Calculated properties

1. PdIBr [No. 86]: r2SCAN calculated energy gap 1.0 eV